Computed values

cubic diamond (C), copper substitutional, charge -1, spin 1, about C2v symmetry, nucleus: C with 4 C at 1.53 to 1.55 Å, 3.86 Å from the atom with the most spin, mean of 4 alike; DD-PBE0 on HSE06 geometries; isotropic ¹³C hyperfine coupling constant 8.32 MHz; dipolar ¹³C hyperfine coupling constant T (A∥ = a_iso + 2T) 1.14 MHz; local spin population from Voronoi analysis 0.016 electrons